DFT results

Formula, Symmetry, Case, Method, Result
tetragonal Ca2SrTi2O7, I4/mmm, constrained to the Ca2SrHf2O7 lattice, PBEsol, calculated direct band gap 1.997 eV
monoclinic AlAsO4, P2/c, -, HSE06, elastic-constant Debye temperature T_D 881.1 K